Calculated properties

When the Nb-Y pair (Nb_Zr–Y_Zr) in monoclinic ZrO2 (charge +1, spin 1/2, about C1 symmetry, nucleus: Zr with 7 O at 2.03 to 2.34 Å, 2.17 Å from the atom with the most spin) is calculated with HSE06, the e²qQ/h (⁹¹Zr) is 24.9 MHz, the EFG asymmetry parameter η is 0.87, the site spin magnetisation (Voronoi-cell integration) is -0.015 electrons, the net s-electron spin within the atom's projector augmented-wave sphere is -0.003 electrons, the net p-electron spin within the atom's projector augmented-wave sphere is -0.001 electrons and the atomic d spin population ρd (PAW sphere) is -0.011 electrons.